DFT results

At the LDA level, TiNbS₄ [R3̄m, rhombohedral] (remark: doubtful: it includes the strain energy of another functional's geometry) shows a formation energy of -1.02 eV per atom. According to PBEsol, a two-dimensional crystal of AsNbSe₄ has a formation energy of -0.32 eV per atom. At the MACE-MPA-0 (machine-learned potential) level, Ti₃AuC [Pm3̄m, cubic] shows a formation energy of -0.61 eV per atom. At the r²SCAN level, In₂NP [P3m1, trigonal] (remark: doubtful: it includes the strain energy of another functional's geometry) shows a formation energy of -0.08 eV per atom. At the PET-OMat-S (machine-learned potential) level, ordered Zr₀.₂₅Ti₀.₇₅Si [Pm, monoclinic] shows a formation energy of -0.79 eV per atom. According to PW91, Ta₂NbWSe₈ [P2/m, monoclinic] has a formation energy of -0.49 eV per atom. At the MACE-MPA-0 (machine-learned potential) level, Ti₄Y₂O₉ [R3, rhombohedral] shows a formation energy of -3.10 eV per atom. At the PBE+U level, KLi₇Mn₂O₆ [C2/m, monoclinic] shows a formation energy of -1.94 eV per atom. According to PBEsol, B2 CoGa has a formation energy of -0.34 eV per atom. In the lab, it shows a formation enthalpy of -71 kJ/mol, or -0.37 eV/atom (B2). According to PBEsol, Co₃NiGe₂ [Pm, monoclinic] has a formation energy of -0.25 eV per atom. According to LDA, GeSn2ZnO4 [P4/nmm] (remark: doubtful: it includes the strain energy of another functional's geometry) has a formation energy of -1.47 eV per atom. According to SevenNet-0 (machine-learned potential), CaYbMg₄Bi₄ [C2/m, monoclinic] has a formation energy of -0.53 eV per atom.